DFT results

With BEEF-vdW, we obtain for MnFe₃Ni₂ (space group #99) an average DOS within approximately ±0.4 eV of the Fermi level of 1.101 states/eV per atom, a spin polarization near the Fermi level of -46.92 % and a largest atomic spin magnetic moment of 3.149 Bohr magnetons.

Calculations on NbRu3Co2Al4 (space group P4mm) with PBEsol yield an average DOS within approximately ±0.4 eV of the Fermi level of 0.648 states/eV per atom.

With PBEsol, we obtain for Fe₂PdNi₅ (space group #55) an average DOS within approximately ±0.4 eV of the Fermi level of 0.882 states/eV per atom, a spin polarization near the Fermi level of -63.11 % and a largest atomic spin magnetic moment of 2.919 Bohr magnetons.

With r2SCAN, we obtain for a neutral missing Pd atom (v_Pd) (site 3 of 4) in Mg₂TaPd₉ (space group #123) (24-atom supercell) an average DOS within approximately ±0.4 eV of the Fermi level of 0.604 states/eV per atom.

Calculations on Zr replacing Sn (Zr_Sn) in delta-AuSn (space group #194) (substitution level 1/16) with HISS yield an average DOS within approximately ±0.4 eV of the Fermi level of 0.324 states/eV per atom.

With PBEsol+SOC, we obtain for Ti₃AlC₂ (space group #194) an average DOS within approximately ±0.4 eV of the Fermi level of 0.332 states/eV per atom.

With PBEsol, we obtain for Si substituting for Ga (2-fold site) in FeGa5 (space group I4/mcm) (1 in 20) an average DOS within approximately ±0.4 eV of the Fermi level of 0.607 states/eV per atom, a spin polarization near the Fermi level of -11.05 % and a largest atomic spin magnetic moment of 0.273 Bohr magnetons.

Calculations on Li substituting for Si in Nb3Si2 (space group P4/mbm) (4.17% Li) with r²SCAN+SOC yield an average DOS within approximately ±0.4 eV of the Fermi level of 0.482 states/eV per atom.

With MGGAC, we obtain for CuGa₅O₈ (space group #216) an average DOS within approximately ±0.4 eV of the Fermi level of 0.461 states/eV per atom, a spin polarization near the Fermi level of -15.43 % and a largest atomic spin magnetic moment of 0.076 Bohr magnetons.

Calculations on a neutral missing Co atom (v_Co) (8-fold site) in Co₅Si₃ (space group #193) (32-atom supercell) with HSE06 yield an average DOS within approximately ±0.4 eV of the Fermi level of 0.108 states/eV per atom, a spin polarization near the Fermi level of 84.87 %, a total spin magnetic moment of the cell of 21 Bohr magnetons and a largest atomic spin magnetic moment of 1.490 Bohr magnetons.

Calculations on W replacing Au (W_Au) in beta-Ti₃Au (space group #223) (with 25% tungsten) with r2SCAN yield an average DOS within approximately ±0.4 eV of the Fermi level of 1.212 states/eV per atom.

With r²SCAN+SOC, we obtain for a neutral missing Sb atom (v_Sb) in Nb₅Ga₂Sb (space group #140) (32-atom supercell) an average DOS within approximately ±0.4 eV of the Fermi level of 0.545 states/eV per atom.

Calculations on a neutral missing Mn atom (v_Mn) (6-fold site) in cubic Mn₇CdO₁₂ (40-atom supercell) with r²SCAN+rVV10 yield an average DOS within approximately ±0.4 eV of the Fermi level of 0.132 states/eV per atom, a spin polarization near the Fermi level of 99.97 %, a total spin magnetic moment of the cell of 47 Bohr magnetons and a largest atomic spin magnetic moment of 3.434 Bohr magnetons.

Calculations on Cd replacing In (Cd_In) in Sc₃InO₂ (space group #59) (substitution level 1/4) with HSE12 yield an average DOS within approximately ±0.4 eV of the Fermi level of 0.175 states/eV per atom.

With r2SCAN, we obtain for Ge replacing Sn (Ge_Sn) (next to 4 Sn) in ordered Si₀.₅Sn₀.₅ (space group #119) (with 10% germanium) an average DOS within approximately ±0.4 eV of the Fermi level of 0.049 states/eV per atom.

Calculations on a neutral missing Au atom (v_Au) (8-fold site) in Au₈Ga₂Sb (space group #2) (33-atom supercell) with PBEsol yield an average DOS within approximately ±0.4 eV of the Fermi level of 0.305 states/eV per atom.

Calculations on neutral interstitial Cu (Cuᵢ) in Y₂Cu₃InGa₄ (space group #115) (30-atom supercell) with HSE06 yield an average DOS within approximately ±0.4 eV of the Fermi level of 0.274 states/eV per atom.

Calculations on ordered Ag₂Te₁.₅Se₀.₅S (space group #8) with PBEsol yield an average DOS within approximately ±0.4 eV of the Fermi level of 0.382 states/eV per atom and a mixing energy relative to Ag₂Te₂S and Ag₂Se₂S in the C2/m structure of -1.394 meV atom⁻¹.

Calculations on Mg replacing Mn (Mg_Mn) (site 2 of 4) in Mn₁₃Si₃ (space group #221) (substitution level 1/26) with PBEsol (remark: doubtful) yield an average DOS within approximately ±0.4 eV of the Fermi level of 1.057 states/eV per atom, a spin polarization near the Fermi level of 54.70 %, a total spin magnetic moment of the cell of 9.075 Bohr magnetons and a largest atomic spin magnetic moment of 2.161 Bohr magnetons.

Calculations on Zr₂IrP (space group #2) with r2SCAN yield an average DOS within approximately ±0.4 eV of the Fermi level of 0.633 states/eV per atom.

Calculations on a neutral Ni-on-Co antisite in CoPtNi3Al3 (space group P4mm) (32-atom cell) with AM05 yield an average DOS within approximately ±0.4 eV of the Fermi level of 0.725 states/eV per atom.

With r²SCAN+rVV10, we obtain for Hf6PtBi (space group Pm-3) an average DOS within approximately ±0.4 eV of the Fermi level of 0.769 states/eV per atom.

With r²SCAN+D3(BJ)-ATM, we obtain for Ga replacing Ge (Ga_Ge) in LaCu₃Ge₂ (space group #194) (substitution level 1/12) an average DOS within approximately ±0.4 eV of the Fermi level of 0.385 states/eV per atom.

Calculations on Mn replacing Si (Mn_Si) in A15 Nb₃Si (space group #223) (with 12.5% manganese) with r2SCAN yield an average DOS within approximately ±0.4 eV of the Fermi level of 0.910 states/eV per atom.

With HSE06, we obtain for Ca substituting for Y in Y2RuNi (space group P4/mmm) (1 in 16) an average DOS within approximately ±0.4 eV of the Fermi level of 0.312 states/eV per atom.

Calculations on Ti₂MoGa₂ (space group #127) with r²SCAN+rVV10 yield an average DOS within approximately ±0.4 eV of the Fermi level of 0.631 states/eV per atom.

With r²SCAN+D3(BJ)-ATM, we obtain for a neutral missing Zn atom (v_Zn) (8-fold site) in La₃Ag₅Zn₆ (space group #12) (28-atom supercell) an average DOS within approximately ±0.4 eV of the Fermi level of 0.592 states/eV per atom.

Calculations on Al replacing Sn (Al_Sn) (site 1 of 2) in La₁₂InSn₃ (space group #123) (substitution level 1/6) with PBEsol yield an average DOS within approximately ±0.4 eV of the Fermi level of 1.174 states/eV per atom.

Calculations on Pd substituting for Rh in NbRh (space group P4/mmm) (25% Pd) with PBEsol+SOC yield an average DOS within approximately ±0.4 eV of the Fermi level of 0.835 states/eV per atom.

Calculations on Na replacing Zr (Na_Zr) in Zr₆PtPd (space group #200) (substitution level 1/24) with PBEsol yield an average DOS within approximately ±0.4 eV of the Fermi level of 1.126 states/eV per atom.

Calculations on Pd substituting for Ni (site 2 of 2) in Ni2Cu2Al3 (space group R3m) (25% Pd) with r²SCAN+rVV10 yield an average DOS within approximately ±0.4 eV of the Fermi level of 0.466 states/eV per atom.

With AM05, we obtain for Ag replacing Mo (Ag_Mo) in cubic perovskite BaMoO₃ (space group #221) (substitution level 1/8) an average DOS within approximately ±0.4 eV of the Fermi level of 0.420 states/eV per atom.